Relaxed structures from a DFT study of Be on Ga's site next to Sn on Ga's site in Ga2O3 (C2/m)

They can include metastable forms and reference structures, such as a clean host or a free molecule. Learned potentials proposed many of the starting structures, and made any amorphous part.

A periodic cell (BeGa66O102Sn, charge +1, net moment 1 μB), relaxed in HSE06:
170
Lattice="-3.3664 -4.563 -11.2802 -1.3865 -12.168 5.6401 -10.8923 6.084 -5.6401" pbc="T T T"
Ga -13.563 1.51 -15.271
O -13.099 -4.569 -13.472
O -13.097 -1.526 -13.492
O -13.1 1.497 -13.497
Ga -10.195 -3.016 -12.948
Ga -10.204 0.053 -12.933
O -9.224 -1.487 -12.655
O -9.221 -4.548 -12.648
Ga -13.444 -6.084 -12.318
Ga -13.441 -3.034 -12.344
Ga -13.44 -0.019 -12.331
O -5.412 -4.56 -11.654
O -11.549 -3.039 -11.655
O -11.536 -6.08 -11.6
O -11.553 0.008 -11.638
O -13.581 -7.571 -10.888
O -7.462 -6.081 -10.915
O -13.582 -4.594 -10.89
O -7.476 -3.044 -10.916
O -13.598 -1.532 -10.918
Ga -11.684 -7.655 -10.28
Ga -11.684 -4.512 -10.28
Ga -11.713 -10.652 -10.22
Ga -5.571 -6.088 -10.231
Ga -5.587 -3.05 -10.244
Ga -11.713 -1.517 -10.219
Ga -11.703 1.511 -10.227
O -9.805 -7.586 -9.897
O -3.659 -6.089 -9.918
O -9.805 -4.582 -9.897
O -9.801 -1.532 -9.915
O -9.796 1.511 -9.904
Ga -8.814 -9.119 -9.62
Ga -8.787 -6.084 -9.601
Ga -8.816 -3.05 -9.615
Ga -8.815 -0.013 -9.614
O -12.046 -12.163 -9.071
O -12.032 -9.11 -9.079
O -5.905 -7.609 -9.074
O -5.906 -4.563 -9.078
O -12.034 -3.058 -9.078
O -5.92 -1.524 -9.087
O -12.052 -0.007 -9.068
O -12.038 3.036 -9.075
O -11.961 -6.082 -8.921
O -8.366 -12.148 -7.845
O -8.385 -9.097 -7.843
O -8.293 -6.081 -7.846
O -8.383 -3.067 -7.838
O -8.364 -0.024 -7.838
Ga -5.456 -13.69 -7.3
Ga -5.46 -10.649 -7.302
Ga -11.572 -9.003 -7.299
Ga -5.462 -7.609 -7.295
Ga -5.459 -4.572 -7.299
Ga -11.572 -3.162 -7.299
Ga -5.489 -1.547 -7.313
Ga -11.589 -0.049 -7.292
Ga -11.587 3.021 -7.294
O -4.469 -12.169 -6.988
O -10.624 -10.577 -7.013
O -4.462 -9.133 -7.002
O -10.652 -7.444 -7.008
Be -11.467 -6.081 -7.029
O -4.462 -6.09 -7.011
O -10.65 -4.718 -7.003
O -4.455 -3.042 -7.021
O -10.626 -1.588 -7.006
O -10.611 1.49 -7.005
O -10.601 4.552 -7.015
Ga -8.7 -13.67 -6.686
Ga -8.71 -10.622 -6.691
Ga -8.738 -7.573 -6.694
Ga -8.734 -4.591 -6.689
Ga -2.541 -3.11 -6.687
Ga -8.714 -1.544 -6.68
Ga -8.701 1.502 -6.68
O -6.804 -13.684 -6.007
O -6.807 -10.643 -6.009
O -12.939 -9.101 -6.008
O -6.806 -7.605 -6.004
O -12.811 -6.08 -6.035
O -6.799 -4.556 -6.003
O -6.806 -1.529 -6.005
O -6.803 1.513 -6.004
O -8.864 -12.163 -5.279
O -8.863 -9.115 -5.285
O -8.836 -6.081 -5.272
O -2.706 -4.562 -5.277
O -8.856 -3.048 -5.275
O -2.701 -1.527 -5.266
O -8.855 -0.009 -5.27
O -8.851 3.04 -5.275
Ga -6.983 -12.161 -4.606
Ga -6.977 -9.104 -4.615
Ga -13.033 -7.625 -4.58
Ga -6.954 -6.08 -4.605
Ga -6.961 -3.05 -4.605
Ga -6.963 -0.004 -4.596
Ga -6.963 3.047 -4.593
O -5.057 -15.227 -4.287
O -5.058 -9.102 -4.282
O -11.151 -7.618 -4.25
O -5.041 -6.073 -4.274
O -5.039 -3.038 -4.278
O -11.181 -1.521 -4.25
O -5.031 0.003 -4.298
O -11.184 1.517 -4.26
O -5.06 -12.165 -4.247
O -11.148 -4.557 -4.24
Ga -4.092 -13.707 -4.039
Ga -4.094 -10.622 -4.039
Ga -10.179 -9.148 -3.969
Ga -4.057 -7.59 -3.988
Ga -10.171 -6.09 -3.979
Ga -4.054 -4.556 -3.979
Ga -10.174 -3.029 -3.963
Ga -4.07 -1.522 -3.96
Ga -10.194 0.001 -3.971
Ga -10.199 3.039 -3.985
O -7.308 -10.634 -3.451
O -7.299 -7.598 -3.434
O -7.295 -4.56 -3.438
O -7.287 -1.522 -3.431
O -7.283 1.522 -3.441
O -3.582 -13.747 -2.261
O -3.581 -10.586 -2.261
O -9.731 -9.148 -2.194
O -3.593 -7.578 -2.214
O -9.728 -6.097 -2.201
O -3.598 -4.547 -2.205
O -9.726 -3.038 -2.183
O -3.598 -1.511 -2.199
O -3.605 1.532 -2.199
Ga -6.878 -10.622 -1.676
Ga -6.837 -7.6 -1.661
Ga -6.826 -4.561 -1.672
Ga -6.835 -1.512 -1.652
O -5.886 -12.168 -1.405
O -5.841 -9.129 -1.38
O -5.845 -6.082 -1.371
O -11.985 -4.562 -1.367
O -5.852 -3.035 -1.36
Ga -10.069 -4.582 -1.063
Sn -3.876 -12.167 -1.043
Ga -3.928 -9.056 -1.046
Ga -10.072 -7.62 -1.048
Ga -3.932 -6.06 -1.047
Ga -3.933 -3.033 -1.038
Ga -3.938 0.008 -1.038
O -2.045 -9.149 -0.366
O -8.181 -7.61 -0.362
O -2.046 -6.092 -0.357
O -8.18 -4.562 -0.375
O -2.043 -3.045 -0.362
O -4.089 -10.639 0.373
O -4.095 -7.606 0.362
O -10.231 -6.074 0.363
O -4.101 -4.557 0.367
Ga -2.197 -7.6 1.047
Ga -2.204 -4.562 1.049
Ga -2.139 -10.633 1.056
O -6.427 -9.119 1.358
O -6.431 -6.076 1.359
Ga -5.459 -10.636 1.678
Ga -5.446 -7.595 1.659
O -2.515 -12.169 2.185
O -2.535 -9.126 2.202
O -2.55 -6.085 2.206
Ga -2.08 -12.175 3.976

A periodic cell (BeGa66O102Sn), relaxed in HSE06:
170
Lattice="-3.3664 -4.563 -11.2802 -1.3865 -12.168 5.6401 -10.8923 6.084 -5.6401" pbc="T T T"
Ga -13.567 1.508 -15.271
O -13.092 -4.57 -13.478
O -13.103 -1.532 -13.489
O -13.115 1.49 -13.495
Ga -10.21 -3.017 -12.926
Ga -10.202 0.053 -12.938
O -9.217 -4.546 -12.663
O -9.222 -1.487 -12.656
Ga -13.424 -6.085 -12.311
Ga -13.423 -3.051 -12.322
Ga -13.443 -0.026 -12.328
O -5.41 -4.561 -11.658
O -11.547 -6.078 -11.604
O -11.552 -3.027 -11.637
O -11.552 0.013 -11.645
O -13.59 -7.59 -10.905
O -7.462 -6.082 -10.919
O -13.591 -4.572 -10.906
O -7.465 -3.037 -10.921
O -13.604 -1.522 -10.915
Ga -11.711 -10.622 -10.23
Ga -5.575 -6.09 -10.237
Ga -5.581 -3.049 -10.249
Ga -11.706 -1.543 -10.231
Ga -11.702 1.51 -10.233
Ga -11.715 -7.556 -10.136
Ga -11.713 -4.609 -10.135
O -9.785 -7.602 -9.926
O -3.663 -6.093 -9.918
O -9.783 -4.564 -9.925
O -9.793 -1.528 -9.911
O -9.792 1.512 -9.905
Ga -8.808 -9.12 -9.623
Ga -8.807 -6.084 -9.608
Ga -8.807 -3.048 -9.618
Ga -8.81 -0.01 -9.614
O -12.042 -12.148 -9.076
O -12.046 -9.112 -9.062
O -5.902 -7.616 -9.08
O -5.906 -4.565 -9.084
O -12.045 -3.052 -9.062
O -5.914 -1.523 -9.089
O -12.042 -0.015 -9.078
O -12.032 3.042 -9.089
O -11.979 -6.082 -8.931
O -8.285 -6.081 -7.857
O -8.361 -12.152 -7.845
O -8.365 -9.106 -7.847
O -8.361 -3.057 -7.841
O -8.359 -0.016 -7.837
Be -11.416 -6.082 -7.385
Ga -5.449 -10.653 -7.305
Ga -11.565 -9.006 -7.289
Ga -5.462 -7.617 -7.299
Ga -5.471 -4.578 -7.301
Ga -11.564 -3.159 -7.289
Ga -5.486 -1.546 -7.312
Ga -11.586 -0.049 -7.301
Ga -11.589 3.024 -7.308
O -4.459 -12.173 -6.997
O -10.615 -10.581 -7.008
O -4.456 -9.135 -7.009
O -10.631 -7.456 -7.042
O -4.47 -6.094 -7.013
O -10.63 -4.707 -7.04
O -4.471 -3.052 -7.018
O -10.616 -1.582 -7.003
O -10.612 1.493 -7.012
O -10.603 4.551 -7.015
Ga -8.697 -13.673 -6.686
Ga -8.703 -10.623 -6.693
Ga -8.74 -7.573 -6.706
Ga -8.739 -4.59 -6.699
Ga -2.553 -3.113 -6.686
Ga -8.706 -1.541 -6.681
Ga -8.7 1.508 -6.676
O -6.795 -13.681 -6.013
O -6.799 -10.646 -6.011
O -12.941 -9.109 -6.012
O -6.806 -7.608 -6.007
O -12.84 -6.082 -6.03
O -6.805 -4.557 -6.001
O -6.804 -1.523 -6.002
O -6.803 1.517 -6.001
O -8.856 -12.163 -5.278
O -8.859 -9.12 -5.285
O -8.834 -6.081 -5.276
O -2.712 -4.566 -5.276
O -8.855 -3.042 -5.276
O -2.716 -1.538 -5.273
O -8.853 -0.004 -5.269
O -8.853 3.039 -5.272
Ga -6.973 -12.16 -4.608
Ga -6.974 -9.102 -4.618
Ga -13.031 -7.607 -4.614
Ga -6.962 -6.075 -4.604
Ga -6.966 -3.046 -4.596
Ga -6.963 0.002 -4.585
Ga -6.966 3.057 -4.588
O -5.057 -15.228 -4.29
O -5.059 -9.101 -4.286
O -11.15 -7.621 -4.258
O -5.047 -6.072 -4.275
O -11.149 -4.551 -4.254
O -5.045 -3.037 -4.278
O -11.179 -1.521 -4.257
O -5.032 0.005 -4.296
O -11.183 1.514 -4.269
O -5.054 -12.164 -4.248
Ga -4.082 -13.707 -4.044
Ga -4.083 -10.622 -4.042
Ga -10.178 -9.146 -3.969
Ga -4.061 -7.589 -3.989
Ga -10.181 -6.087 -3.997
Ga -4.061 -4.555 -3.98
Ga -10.174 -3.03 -3.963
Ga -4.071 -1.521 -3.963
Ga -10.194 -0.001 -3.97
Ga -10.201 3.037 -3.981
O -7.304 -10.633 -3.451
O -7.301 -7.595 -3.437
O -7.296 -4.557 -3.43
O -7.287 -1.517 -3.426
O -7.282 1.53 -3.432
O -3.62 -13.768 -2.258
O -3.618 -10.566 -2.258
O -9.732 -9.144 -2.194
O -3.605 -7.573 -2.213
O -9.739 -6.09 -2.211
O -3.594 -4.546 -2.209
O -9.718 -3.035 -2.191
O -3.595 -1.511 -2.203
O -3.602 1.533 -2.202
Ga -6.875 -10.62 -1.674
Ga -6.844 -7.589 -1.662
Ga -6.847 -4.551 -1.65
Ga -6.848 -1.508 -1.637
O -5.887 -12.167 -1.403
O -5.855 -9.118 -1.376
O -5.849 -6.073 -1.372
O -11.979 -4.563 -1.37
O -5.85 -3.03 -1.376
Sn -3.865 -12.168 -1.059
Ga -10.073 -7.608 -1.051
Ga -3.939 -9.055 -1.044
Ga -3.936 -6.057 -1.049
Ga -10.053 -4.568 -1.048
Ga -3.938 -3.031 -1.041
Ga -3.94 0.007 -1.041
O -2.047 -9.142 -0.371
O -8.187 -7.607 -0.365
O -2.043 -6.096 -0.365
O -8.187 -4.571 -0.357
O -2.043 -3.046 -0.37
O -4.103 -10.628 0.367
O -4.097 -7.604 0.363
O -10.238 -6.082 0.364
O -4.093 -4.564 0.36
Ga -2.136 -10.654 1.024
Ga -2.196 -7.61 1.042
Ga -2.201 -4.568 1.042
O -6.43 -9.116 1.362
O -6.427 -6.077 1.364
Ga -5.459 -10.634 1.676
Ga -5.447 -7.595 1.66
O -2.517 -12.171 2.185
O -2.529 -9.137 2.192
O -2.543 -6.091 2.201
Ga -2.075 -12.172 3.97
Ga -2.08 -9.131 3.969

A periodic cell (BeGa66O102Sn, charge +1, net moment 1 μB), relaxed in DD-r2SCAN (26.5% exact exchange):
170
Lattice="-3.3153 -4.5262 -11.2031 -1.3831 -12.0698 5.6015 -10.7797 6.0349 -5.6015" pbc="T T T"
Ga -13.403 1.496 -15.167
O -12.942 -4.532 -13.381
O -12.942 -1.515 -13.401
O -12.944 1.484 -13.406
Ga -10.08 -2.991 -12.861
Ga -10.089 0.052 -12.845
O -9.11 -4.512 -12.564
O -9.112 -1.475 -12.572
Ga -13.29 -3.01 -12.26
Ga -13.292 -6.035 -12.235
Ga -13.289 -0.019 -12.246
O -5.338 -4.524 -11.571
O -11.416 -3.014 -11.573
O -11.42 0.007 -11.556
O -11.404 -6.031 -11.518
O -13.435 -7.511 -10.818
O -7.375 -6.032 -10.844
O -13.436 -4.556 -10.82
O -7.388 -3.02 -10.845
O -13.452 -1.52 -10.848
Ga -11.585 -10.567 -10.151
Ga -11.556 -7.596 -10.212
Ga -5.502 -6.039 -10.163
Ga -11.556 -4.473 -10.212
Ga -5.519 -3.026 -10.176
Ga -11.586 -1.503 -10.15
Ga -11.575 1.5 -10.159
O -9.697 -7.524 -9.824
O -3.609 -6.041 -9.848
O -9.697 -4.545 -9.824
O -9.693 -1.519 -9.844
O -9.687 1.5 -9.833
Ga -8.708 -9.045 -9.554
Ga -8.681 -6.035 -9.533
Ga -8.71 -3.025 -9.549
Ga -8.709 -0.012 -9.549
O -11.924 -12.066 -9.008
O -11.909 -9.038 -9.016
O -5.841 -7.549 -9.012
O -5.842 -4.527 -9.016
O -11.911 -3.032 -9.016
O -5.856 -1.512 -9.026
O -11.93 -0.005 -9.006
O -11.917 3.012 -9.013
O -11.84 -6.033 -8.864
O -8.263 -12.051 -7.792
O -8.28 -9.025 -7.79
O -8.19 -6.032 -7.791
O -8.278 -3.04 -7.785
O -8.261 -0.022 -7.785
Ga -5.396 -13.579 -7.252
Ga -5.4 -10.564 -7.254
Ga -5.431 -1.535 -7.264
Ga -11.452 -8.932 -7.249
Ga -5.402 -7.548 -7.247
Ga -5.399 -4.535 -7.25
Ga -11.452 -3.135 -7.25
Ga -11.471 -0.047 -7.244
Ga -11.469 2.997 -7.245
O -10.507 -10.493 -6.968
O -4.405 -9.06 -6.957
O -10.53 -7.389 -6.958
Be -11.34 -6.032 -6.97
O -4.405 -6.042 -6.966
O -10.528 -4.675 -6.954
O -4.398 -3.017 -6.977
O -10.509 -1.574 -6.961
O -10.496 1.478 -6.96
O -10.486 4.516 -6.97
O -4.411 -12.071 -6.943
Ga -8.603 -13.561 -6.64
Ga -8.613 -10.538 -6.645
Ga -8.637 -7.513 -6.647
Ga -8.632 -4.552 -6.642
Ga -2.502 -3.086 -6.643
Ga -8.617 -1.53 -6.634
Ga -8.604 1.491 -6.633
O -6.726 -13.573 -5.962
O -6.728 -10.557 -5.964
O -12.802 -9.029 -5.964
O -6.727 -7.544 -5.959
O -12.677 -6.032 -5.987
O -6.72 -4.518 -5.959
O -6.728 -1.516 -5.959
O -6.725 1.501 -5.959
O -8.771 -9.042 -5.252
O -8.772 -12.064 -5.247
O -8.743 -6.032 -5.237
O -2.673 -4.526 -5.246
O -8.764 -3.022 -5.242
O -2.667 -1.516 -5.235
O -8.763 -0.01 -5.238
O -8.76 3.015 -5.242
Ga -6.909 -12.063 -4.575
Ga -6.904 -9.031 -4.584
Ga -6.881 -6.031 -4.573
Ga -6.887 -3.025 -4.573
Ga -6.888 -0.004 -4.565
Ga -6.889 3.022 -4.561
Ga -12.904 -7.563 -4.548
O -5.004 -15.107 -4.256
O -5.005 -9.027 -4.252
O -4.974 0.003 -4.267
O -5.006 -12.067 -4.216
O -11.039 -7.556 -4.216
O -4.987 -6.023 -4.242
O -11.037 -4.521 -4.206
O -4.985 -3.013 -4.247
O -11.069 -1.51 -4.219
O -11.072 1.503 -4.229
Ga -4.044 -13.599 -4.014
Ga -4.045 -10.535 -4.014
Ga -4.006 -7.528 -3.961
Ga -10.061 -6.041 -3.95
Ga -4.002 -4.52 -3.952
Ga -10.09 3.014 -3.958
Ga -10.07 -9.073 -3.941
Ga -10.064 -3.006 -3.935
Ga -4.017 -1.51 -3.934
Ga -10.085 0 -3.944
O -7.24 -10.549 -3.428
O -7.23 -7.537 -3.409
O -7.227 -4.523 -3.413
O -7.218 -1.51 -3.407
O -7.215 1.509 -3.418
O -3.534 -10.5 -2.25
O -3.535 -13.638 -2.25
O -9.625 -9.074 -2.179
O -3.546 -7.516 -2.2
O -9.622 -6.048 -2.185
O -3.552 -4.51 -2.19
O -9.621 -3.013 -2.168
O -3.552 -1.499 -2.185
O -3.558 1.52 -2.185
Ga -6.816 -10.536 -1.666
Ga -6.762 -4.525 -1.66
Ga -6.773 -7.54 -1.65
Ga -6.772 -1.5 -1.641
O -5.828 -12.07 -1.4
O -5.78 -9.058 -1.373
O -5.784 -6.033 -1.364
O -11.867 -4.525 -1.36
O -5.792 -3.01 -1.353
Ga -9.97 -4.545 -1.054
Sn -3.836 -12.069 -1.041
Ga -3.886 -8.983 -1.04
Ga -9.972 -7.558 -1.04
Ga -3.89 -6.011 -1.039
Ga -3.892 -3.009 -1.031
Ga -3.897 0.007 -1.031
O -2.021 -9.074 -0.361
O -8.099 -7.549 -0.356
O -2.022 -6.042 -0.352
O -8.098 -4.526 -0.369
O -2.02 -3.02 -0.356
O -4.051 -10.552 0.365
O -4.058 -7.544 0.355
O -10.136 -6.025 0.357
O -4.064 -4.52 0.36
Ga -2.122 -10.547 1.049
Ga -2.178 -7.539 1.037
Ga -2.186 -4.526 1.041
O -6.369 -9.045 1.351
O -6.373 -6.027 1.353
Ga -5.39 -7.533 1.648
Ga -5.402 -10.55 1.665
O -2.504 -12.07 2.171
O -2.523 -9.052 2.187
O -2.536 -6.037 2.19
Ga -2.072 -12.077 3.948

A periodic cell (BeGa66O102Sn), relaxed in DD-r2SCAN (26.5% exact exchange):
170
Lattice="-3.3153 -4.5262 -11.2031 -1.3831 -12.0698 5.6015 -10.7797 6.0349 -5.6015" pbc="T T T"
Ga -13.407 1.493 -15.166
O -12.936 -4.535 -13.386
O -12.947 -1.522 -13.396
O -12.96 1.475 -13.403
Ga -10.095 -2.994 -12.837
Ga -10.087 0.051 -12.849
O -9.105 -4.511 -12.578
O -9.11 -1.477 -12.571
Ga -13.273 -6.037 -12.226
Ga -13.272 -3.027 -12.236
Ga -13.293 -0.028 -12.242
O -5.335 -4.525 -11.576
O -11.419 -3.005 -11.552
O -11.42 0.01 -11.561
O -11.415 -6.03 -11.519
O -13.445 -7.532 -10.835
O -7.375 -6.033 -10.846
O -13.446 -4.535 -10.835
O -7.378 -3.013 -10.85
O -13.459 -1.511 -10.844
Ga -11.584 -10.538 -10.159
Ga -5.507 -6.042 -10.167
Ga -5.512 -3.026 -10.18
Ga -11.579 -1.53 -10.16
Ga -11.575 1.497 -10.163
Ga -11.59 -7.496 -10.064
Ga -11.588 -4.572 -10.064
O -9.678 -7.541 -9.852
O -9.677 -4.527 -9.852
O -3.613 -6.046 -9.847
O -9.684 -1.516 -9.839
O -9.684 1.5 -9.833
Ga -8.703 -9.046 -9.556
Ga -8.702 -3.023 -9.551
Ga -8.703 -6.035 -9.54
Ga -8.704 -0.01 -9.547
O -11.919 -12.053 -9.012
O -11.925 -9.042 -8.997
O -5.838 -7.555 -9.017
O -5.841 -4.529 -9.021
O -11.924 -3.026 -8.998
O -5.85 -1.512 -9.026
O -11.921 -0.014 -9.014
O -11.912 3.017 -9.025
O -11.867 -6.033 -8.867
O -8.259 -12.055 -7.791
O -8.263 -9.033 -7.792
O -8.184 -6.031 -7.801
O -8.258 -3.032 -7.786
O -8.256 -0.015 -7.783
Ga -5.389 -10.568 -7.255
Be -11.317 -6.033 -7.312
Ga -5.412 -4.542 -7.252
Ga -5.427 -1.535 -7.262
Ga -11.469 -0.048 -7.251
Ga -11.472 2.999 -7.257
Ga -11.446 -8.936 -7.238
Ga -5.403 -7.557 -7.249
Ga -11.445 -3.132 -7.239
O -4.401 -12.075 -6.951
O -10.499 -10.499 -6.962
O -4.399 -9.062 -6.963
O -10.515 -7.401 -6.99
O -4.413 -6.046 -6.967
O -10.513 -4.664 -6.989
O -4.414 -3.027 -6.971
O -10.5 -1.568 -6.957
O -10.497 1.481 -6.966
O -10.488 4.514 -6.97
Ga -8.642 -7.512 -6.657
Ga -8.64 -4.553 -6.651
Ga -8.6 -13.564 -6.639
Ga -8.606 -10.539 -6.646
Ga -2.515 -3.091 -6.64
Ga -8.609 -1.527 -6.633
Ga -8.604 1.496 -6.628
O -6.717 -13.572 -5.967
O -6.721 -10.561 -5.965
O -12.805 -9.039 -5.967
O -6.729 -7.547 -5.962
O -12.697 -6.034 -5.996
O -6.727 -4.519 -5.955
O -6.725 -1.51 -5.955
O -6.724 1.505 -5.954
O -8.767 -9.047 -5.251
O -8.765 -12.065 -5.244
O -8.742 -6.032 -5.241
O -2.679 -4.531 -5.243
O -8.762 -3.018 -5.242
O -2.678 -1.524 -5.241
O -8.761 -0.004 -5.235
O -8.762 3.014 -5.238
Ga -6.9 -12.063 -4.576
Ga -6.902 -9.029 -4.585
Ga -12.9 -7.55 -4.582
Ga -6.889 -6.026 -4.57
Ga -6.891 -3.022 -4.563
Ga -6.888 0.001 -4.553
Ga -6.891 3.03 -4.556
O -5.004 -15.108 -4.259
O -5.007 -9.027 -4.255
O -4.975 0.005 -4.264
O -5 -12.067 -4.215
O -11.039 -7.561 -4.223
O -4.994 -6.023 -4.242
O -11.038 -4.515 -4.22
O -4.989 -3.012 -4.246
O -11.068 -1.51 -4.224
O -11.072 1.5 -4.237
Ga -4.032 -13.599 -4.018
Ga -4.034 -10.535 -4.016
Ga -4.01 -7.527 -3.961
Ga -10.073 -6.039 -3.968
Ga -4.009 -4.519 -3.951
Ga -10.092 3.011 -3.952
Ga -10.068 -9.072 -3.94
Ga -10.065 -3.006 -3.935
Ga -4.016 -1.509 -3.936
Ga -10.085 -0.002 -3.942
O -7.236 -10.548 -3.426
O -7.233 -7.535 -3.411
O -7.227 -4.52 -3.404
O -7.218 -1.505 -3.401
O -7.213 1.516 -3.407
O -3.577 -13.663 -2.246
O -3.574 -10.477 -2.245
O -9.626 -9.07 -2.177
O -3.56 -7.511 -2.198
O -9.634 -6.041 -2.195
O -3.548 -4.509 -2.193
O -9.612 -3.011 -2.176
O -3.546 -1.499 -2.188
O -3.553 1.519 -2.187
Ga -6.813 -10.535 -1.662
Ga -6.781 -7.528 -1.65
Ga -6.783 -4.514 -1.637
Ga -6.785 -1.496 -1.624
O -5.828 -12.069 -1.397
O -5.794 -9.046 -1.367
O -5.789 -6.024 -1.364
O -11.861 -4.527 -1.364
O -5.789 -3.006 -1.368
Sn -3.822 -12.07 -1.059
Ga -3.897 -8.981 -1.038
Ga -9.974 -7.546 -1.041
Ga -3.895 -6.007 -1.04
Ga -9.954 -4.531 -1.039
Ga -3.897 -3.006 -1.033
Ga -3.899 0.006 -1.033
O -2.024 -9.066 -0.365
O -8.105 -7.546 -0.357
O -2.02 -6.045 -0.358
O -2.02 -3.022 -0.363
O -8.105 -4.534 -0.349
O -4.061 -10.545 0.36
O -4.061 -7.542 0.357
O -10.144 -6.035 0.358
O -4.057 -4.527 0.356
Ga -2.119 -10.565 1.017
Ga -2.178 -7.548 1.035
Ga -2.184 -4.531 1.035
O -6.371 -9.044 1.356
O -6.37 -6.028 1.359
Ga -5.4 -10.549 1.664
Ga -5.392 -7.534 1.65
O -2.503 -12.073 2.166
O -2.518 -9.063 2.178
O -2.531 -6.042 2.188
Ga -2.068 -12.075 3.94
Ga -2.072 -9.057 3.942

A periodic cell (BeGa66O102Sn, charge +1, net moment 1 μB), relaxed in r2SCAN:
170
Lattice="-3.3555 -4.5596 -11.2827 -1.3864 -12.1589 5.6413 -10.8701 6.0794 -5.6413" pbc="T T T"
Ga -13.525 1.508 -15.271
O -13.046 -4.567 -13.47
O -13.047 -1.528 -13.492
O -13.053 1.494 -13.499
Ga -10.179 -3.017 -12.946
Ga -10.183 0.048 -12.94
O -9.194 -4.547 -12.66
O -9.198 -1.49 -12.663
Ga -13.406 -6.08 -12.315
Ga -13.4 -3.036 -12.339
Ga -13.406 -0.021 -12.332
O -5.391 -4.557 -11.653
O -11.507 -6.076 -11.586
O -11.518 -3.041 -11.641
O -11.521 0.006 -11.635
O -13.552 -7.565 -10.892
O -7.443 -6.078 -10.925
O -13.552 -4.592 -10.892
O -7.457 -3.041 -10.927
O -13.57 -1.532 -10.924
Ga -11.685 -10.639 -10.226
Ga -11.661 -7.627 -10.243
Ga -5.555 -6.084 -10.235
Ga -11.661 -4.532 -10.241
Ga -5.573 -3.049 -10.248
Ga -11.684 -1.52 -10.224
Ga -11.677 1.51 -10.229
O -9.774 -7.585 -9.902
O -3.647 -6.086 -9.915
O -9.774 -4.574 -9.901
O -9.777 -1.529 -9.91
O -9.773 1.511 -9.901
Ga -8.783 -9.115 -9.622
Ga -8.761 -6.08 -9.604
Ga -8.784 -3.045 -9.615
Ga -8.787 -0.011 -9.612
O -12.035 -12.151 -9.075
O -12.024 -9.106 -9.076
O -5.905 -7.605 -9.076
O -5.909 -4.562 -9.082
O -12.025 -3.053 -9.073
O -5.924 -1.525 -9.091
O -12.039 -0.008 -9.071
O -12.024 3.037 -9.08
O -11.939 -6.079 -8.891
O -8.327 -12.143 -7.847
O -8.347 -9.092 -7.845
O -8.263 -6.076 -7.849
O -8.344 -3.062 -7.838
O -8.324 -0.02 -7.837
Ga -5.445 -13.679 -7.306
Ga -5.447 -10.642 -7.306
Ga -11.553 -9.008 -7.302
Ga -5.448 -7.607 -7.3
Ga -5.45 -4.571 -7.304
Ga -11.552 -3.148 -7.299
Ga -5.485 -1.548 -7.317
Ga -11.568 -0.044 -7.297
Ga -11.566 3.022 -7.301
Be -11.476 -6.076 -7.116
O -4.451 -12.16 -6.99
O -10.596 -10.575 -7.018
O -4.443 -9.128 -7.006
O -10.632 -7.44 -7.028
O -4.447 -6.087 -7.017
O -10.629 -4.713 -7.023
O -4.444 -3.041 -7.028
O -10.597 -1.581 -7.009
O -10.585 1.492 -7.012
O -10.575 4.551 -7.026
Ga -8.678 -13.663 -6.689
Ga -8.687 -10.618 -6.695
Ga -8.712 -7.569 -6.699
Ga -8.709 -4.585 -6.692
Ga -2.535 -3.11 -6.689
Ga -8.691 -1.539 -6.68
Ga -8.68 1.504 -6.679
O -6.783 -13.673 -6.003
O -6.787 -10.634 -6.005
O -12.908 -9.099 -6.005
O -6.786 -7.599 -6.003
O -12.784 -6.076 -6.043
O -6.781 -4.554 -6
O -6.788 -1.528 -5.996
O -6.786 1.514 -5.996
O -8.846 -12.153 -5.287
O -8.848 -9.105 -5.296
O -8.822 -6.077 -5.284
O -2.701 -4.562 -5.283
O -8.842 -3.048 -5.283
O -2.697 -1.533 -5.273
O -8.838 -0.009 -5.274
O -8.835 3.038 -5.281
Ga -6.97 -12.152 -4.606
Ga -6.963 -9.097 -4.617
Ga -13.009 -7.616 -4.589
Ga -6.94 -6.074 -4.606
Ga -6.948 -3.047 -4.601
Ga -6.949 -0.004 -4.591
Ga -6.949 3.045 -4.591
O -5.048 -15.219 -4.285
O -5.051 -9.093 -4.279
O -11.126 -7.613 -4.265
O -5.032 -6.069 -4.27
O -11.124 -4.551 -4.253
O -5.031 -3.037 -4.275
O -5.02 0.002 -4.296
O -11.161 1.514 -4.255
O -5.054 -12.156 -4.239
O -11.159 -1.519 -4.243
Ga -4.082 -13.698 -4.04
Ga -4.083 -10.613 -4.04
Ga -10.151 -9.141 -3.967
Ga -4.041 -7.584 -3.985
Ga -10.146 -6.084 -3.982
Ga -4.039 -4.554 -3.976
Ga -10.147 -3.026 -3.958
Ga -4.056 -1.523 -3.958
Ga -10.166 0 -3.964
Ga -10.171 3.036 -3.98
O -7.313 -10.624 -3.453
O -7.303 -7.591 -3.437
O -7.299 -4.557 -3.437
O -7.291 -1.522 -3.427
O -7.286 1.521 -3.437
O -3.56 -13.747 -2.267
O -3.559 -10.569 -2.266
O -9.694 -9.138 -2.195
O -3.569 -7.571 -2.214
O -9.695 -6.089 -2.205
O -3.569 -4.544 -2.206
O -9.687 -3.034 -2.181
O -3.568 -1.511 -2.202
O -3.576 1.529 -2.202
Ga -6.875 -10.611 -1.68
Ga -6.829 -7.592 -1.667
Ga -6.822 -4.555 -1.669
Ga -6.83 -1.512 -1.648
O -5.882 -12.158 -1.413
O -5.831 -9.121 -1.387
O -5.831 -6.075 -1.377
O -11.956 -4.557 -1.374
O -5.836 -3.032 -1.369
Sn -3.87 -12.158 -1.053
Ga -10.042 -4.576 -1.057
Ga -3.922 -9.048 -1.046
Ga -10.05 -7.61 -1.048
Ga -3.923 -6.054 -1.047
Ga -3.922 -3.031 -1.041
Ga -3.927 0.006 -1.041
O -2.037 -9.137 -0.361
O -8.163 -7.602 -0.358
O -2.036 -6.087 -0.351
O -8.161 -4.556 -0.361
O -2.033 -3.043 -0.357
O -4.085 -10.624 0.367
O -4.09 -7.598 0.357
O -10.215 -6.07 0.357
O -4.092 -4.555 0.359
Ga -2.137 -10.627 1.049
Ga -2.193 -7.594 1.048
Ga -2.198 -4.56 1.049
O -6.418 -9.113 1.362
O -6.418 -6.073 1.365
Ga -5.445 -10.629 1.681
Ga -5.431 -7.591 1.662
O -2.52 -12.158 2.18
O -2.544 -9.121 2.201
O -2.561 -6.081 2.207
Ga -2.08 -12.163 3.971
